Computed values

When a surface O atom (bonded to Si, and to Si of the adsorbate; 0.4 Å below the adsorbate-free surface's top heavy atom) beside the adsorbed product of the step O-SiCl3* + NH3 → O-SiCl2(NH2)* + HCl (earlier: SiCl4 binds at O-H and loses Cl as HCl) on α-cristobalite SiO₂(101) with 4.9 Q³ silanols/nm² (surface coverage 0.61 nm⁻²) is calculated with r2SCAN on r2SCAN+rVV10 geometries (remark: the product may have lower forms), the ground-state partial charge on O from Bader analysis is -1.63 e and the Bader atomic charge q(O) in the core-hole final state, hole charge counted is -0.91 e.
We ran r2SCAN on Na on the Zn site (Na_Zn) in zinc oxide (ZnO) (charge -1, atom: O with 3 Zn at 1.91 to 1.92 Å and 1 Na at 2.18 Å, 2.2 Å from the defect) and found that its ground-state q_Bader(O) is -1.29 e and its change in O Bader charge relative to the perfect crystal is -0.02 e.
We ran r2SCAN on r2SCAN+rVV10 geometries on a surface O atom (bonded to 3 Hf, and to Si of the adsorbate; 1.0 Å below the adsorbate-free surface's top heavy atom) beside intact adsorbed Si2Cl6 on hydroxylated (-111) surface of monoclinic HfO₂ with 2.3 terminal and 2.3 bridging OH groups per nm² (surface coverage 0.76 nm⁻²) (remark: partly dissociated, with a bond stretched by over 18%; at best metastable, as a reacted form is lower) and found that its ground-state partial charge on O from Bader analysis is -1.49 e and its Bader atomic charge q(O) in the core-hole final state, hole charge counted is -0.90 e.
When interstitial Cu (Cuᵢ) in alpha-Al₂O₃ (space group R-3c) (charge +1, atom: O with 4 Al at 1.88 to 2.05 Å and 1 Cu at 2.06 Å, 2.1 Å from the defect) is calculated with r2SCAN, the ground-state q_Bader(O) is -1.64 e and the change in O Bader charge relative to the perfect crystal is 0.04 e.
When an O atom (bonded to 2 Si of the surface; one of 2 alike) of reacted O2 (split into 2 × O (on Si)) on bare CoSi2(111), ending in a Si-Co-Si trilayer (coverage 0.91 per nm²) is calculated with r2SCAN on r2SCAN+rVV10 geometries (remark: other products may be lower), the ground-state partial charge on O from Bader analysis is -1.62 e, the Bader atomic charge q(O) in the core-hole final state, hole charge counted is -1.00 e and the gain in QTAIM electron population of the adsorbate due to the core hole (exaggerates the charge transfer) is 0.40.
We ran r2SCAN on Mg on the In site next to Si on the In site (Mg_In–Si_In) in cubic In₂O₃ (0 charge state, on the indium site with 6 oxygen neighbors between 2.13 and 2.23 Å) and found that its Bader effective charge of an individual O atom at a distance of 1.1 Å from the defect center is -1.52 e, its Bader effective charge of an individual O atom at a distance of 2.4 Å from the defect center is -1.35 e, its Bader effective charge of an individual O atom at a distance of 2.5 Å from the defect center is -1.49 e, its Bader effective charge of an individual O atom at a distance of 2.6 Å from the defect center is -1.48 e, its O Bader charge (mean of 2 atoms, 2.7 Å from defect centre) is -1.33 e and its Bader effective charge of an individual O atom at a distance of 3.2 Å from the defect center is -1.27 e.
We ran r2SCAN on r2SCAN+rVV10 geometries on a surface O atom (bonded to 2 Ti and 4 Sr; 2.0 Å below the surface's top heavy atom; one of 16 alike) of bare tetragonal SrTiO3(001), SrO-ended (remark: the real surface's full reconstruction is left out) and found that its ground-state partial charge on O from Bader analysis is -1.33 e and its Bader atomic charge q(O) in the core-hole final state, hole charge counted is -0.83 e.
When an O atom (bonded to 4 Hf at 2.13 to 2.31 Å; 4.2 Å into the monoclinic HfO2(010) from the electrode's outer plane) in a stack of monoclinic HfO2(010) between Pt(111) electrodes is calculated with r2SCAN (remark: one small model of the interface), the Bader partial charge q of oxygen (ground state) is -1.35 e and the on-site electron population difference, core-hole state minus ground state, in bands within ~1 eV of EF is 0.00.